| Crystal | Case | Functional | Remark | Result |
|---|---|---|---|---|
| Sn(OH)<sub>3</sub>(OGa(OH)<sub>2</sub>(H<sub>2</sub>O)) → P(O)(OH)<sub>2</sub>(OGa(OH)<sub>2</sub>(H<sub>2</sub>O)) step in water (consuming H<sub>3</sub>PO<sub>4</sub> and releasing Sn(OH)<sub>4</sub>) | 1 M undissociated species in pure water, implicit solvent only | ωB97M-V/C-PCM//B3LYP-D4 | checked against only a few measurements | Gibbs energy of reaction at 25 °C -37.5 kJ/mol |
| the aqueous reaction H2O + Zn(OH)(OGa(OH)2(H2O))(H2O)2 → Ga(OH)3(H2O) + Zn(OH)2(H2O)2 | undissociated molecules at 1 mol/L in pure water, no explicit solvent | ωB97M-V/SMD//B3LYP-D4 | checked against only a few measurements | Gibbs energy of reaction at 25 °C 63.7 kJ/mol; electronic energy of reaction 104.7 kJ/mol |
| the aqueous reaction CH3COOH + Si(OH)2(OSiH3)2 → Si(OH)2(OSiH3)(OC(O)(CH3)) + SiH3(OH) | undissociated molecules at 1 mol/L in pure water, no explicit solvent | DLPNO-CCSD(T)/CBS//B3LYP-D4 plus ωB97M-V/SMD solvation | checked against only a few measurements | Gibbs energy of reaction at 25 °C 29.5 kJ/mol |
| the aqueous reaction HF + Si(OH)(OSiH3)(NHSiH3)2 → SiH3(NH2) + SiF(OH)(OSiH3)(NHSiH3) | undissociated molecules at 1 mol/L in pure water, no explicit solvent | ωB97M-V/C-PCM//B3LYP-D4 | checked against only a few measurements | Gibbs energy of reaction at 25 °C -71.9 kJ/mol |